trigonal BaSi2, shear strain of +3.6% between the [0001] and [1-100] directions / r2SCAN+SOC / near-Fermi-level density of states (DOS, window half-width ≈ 0.2 eV) 0.281 states/eV per atom / mean magnitude of the group velocity on the Fermi surface 5.685 10⁵ m/s / E(ε) − E(0) 5.216 meV/atom / shear component of the stress tensor 1.788 GPa